r2SCAN run on InGaZnO4 in a low-density amorphous state at 5.24 g/cm³, Zn atom (bonded to 4 O at 1.99 to 2.03 Å), pristine structure from quench run 7 (remark: such values missed their lab check; a learned potential made the glass) finished: zinc-67 quadrupolar coupling C_Q = -19.3 MHz, asymmetry η_Q of the quadrupole coupling tensor = 0.69
ωB97M-V//r2SCAN+rVV10 run on CF2 on Ge(100)-(2×1) with each dimer atom capped by a single H, 0.78 intact molecules per nm² (remark: not checked against measurements; at best metastable, as a reacted form is lower in r2SCAN+rVV10) finished: energy of adsorption, negative when adsorption is favorable = 0.36 eV
r2SCAN on r2SCAN+rVV10 geometries run on dehydrated amorphous SiO2 with strained, exposed Si sites and 1.4 free OH/nm², reacted MeSO3H (split into CH3O3S (on Si) and H (on O)), adsorbed at an areal density of 0.69/nm² (remark: one small patch, and a learned potential made the glass; the surface is metastable, as it has a lower form; other products may be lower) finished: adsorption-induced vacuum level shift ΔE_vac (relative to the surface without adsorbate) = -0.56 eV
r2SCAN+rVV10//rev-vdW-DF2 run on dissociation of adsorbed SiHF into adsorbed SiF and H on Mo(321) (remark: not checked against measurements) finished: reaction energy with each species adsorbed separately = -0.51 eV